Computed values

## bare wurtzite ZnO(10-10), recoil ejection of Zn from the surface, kick 50° from the outward normal at a random open azimuth to the Zn atom, which has 3 Zn-O bonds to the surface and lies 0.34 Å below the highest atom, 1.34 nm² cell at 0 K, one trajectory after a recoil of 10.81 eV
r2SCAN molecular dynamics results
remark: may be off, as the trajectory didn't conserve energy well
instantaneous E_k of Zn in the surface-normal direction at 169.39 fs: 0.41 eV
instantaneous E_k of Zn in the surface-normal direction at 217.39 fs: 0.34 eV

## diamond cubic Si (space group Fd-3m), In on Si's site next to In on Si's site, in its lowest form at each charge
HSE06 hybrid DFT results
hydrostatic strain-induced shift in formation energy for charge state q = -1 at ΔV/V = -1.5%, with E_F at the valence band maximum: 208 meV
hydrostatic strain-induced shift in formation energy for charge state q = -1 at ΔV/V = +1.5%, with E_F at the valence band maximum: -205 meV
formation energy relative to the unstrained crystal at -2% biaxial strain in the (001) plane, most stable orientation, defect charge -1, Fermi energy at the valence band edge: 223 meV
formation energy relative to the unstrained crystal at +2% biaxial strain in the (001) plane, most stable orientation, defect charge -1, Fermi energy at the valence band edge: -537 meV
formation energy at -1% strain under [110] uniaxial stress relative to the unstrained crystal, charge state -1, energetically most favourable orientation, Fermi level at the valence band maximum: -32 meV
formation energy at +1% strain under [110] uniaxial stress relative to the unstrained crystal, charge state -1, energetically most favourable orientation, Fermi level at the valence band maximum: -154 meV

## zinc-blende InP (space group F-43m, no. 216), defect pair of a C dopant on a P site and a P vacancy, q = +1, S = 1/2, approximate Cs symmetry
r2SCAN on HSE06 geometries results
remark: this charge is never the stable one
combined contribution of all carbon atoms to the net spin magnetisation: 0.01 electrons
combined contribution of all indium atoms to the net spin magnetisation: 0.69 electrons
combined contribution of all phosphorus atoms to the net spin magnetisation: 0.30 electrons

## cubic tungsten nitride WN (space group Pm-3m, no. 221), Zr hopping between interstitial positions
r2SCAN meta-GGA results
zirconium Bader net charge in the minimum-energy state: 1.98 e
local magnetic moment on Zr in the most stable configuration: 0 Bohr magnetons
defect relaxation volume in the ground state: 11.2 Å3
closest Zr-N contact in the lowest-energy structure: 2.17 Å